Simulation summary

* Si, substitutional Fe impurity (Fe_Si), charge +1, spin 3/2, about Cs symmetry, nucleus: Si with 3 Si at 2.35 Å and 1 Fe at 2.43 Å, 2.43 Å from the atom with the most spin: r2SCAN on HSE06 geometries (remark: not fully relaxed; another electronic state than HSE06's; may be spin-contaminated; sensitive to the k-mesh) atomic spin population (Voronoi partitioning) -0.041 electrons